DFT results

Compound  Symmetry  Functional  Remark  Result
Zr2Au3Zn5  Cmc21  DFT (r2SCAN)  -  worst-axis ρ_0λ 60.8 ×10⁻¹⁶ Ω m²; current spin polarisation P -7 %
HfMnGe  P-62m, hexagonal  DFT (r2SCAN)  -  hafnium site moment -0.31 μ_B; manganese site moment 3.35 μ_B
Tl3DyBi2S6  C2/m, monoclinic  hybrid DFT (HSE06)  4f levels left out  calculated lowest direct bandgap 1.95 eV
CsNaPbO3  Cmcm, orthorhombic  r2SCAN shifted to the HSE06 gap  -  refractive index in the long-wavelength limit 1.92; electronic contribution to the dielectric constant 3.69; refractive index at a wavelength of 589 nm 2.01; long-wavelength birefringence 0.059; birefringence Δn at 589 nm 0.076; direct absorption onset at α = 1 μm⁻¹ 2.64 eV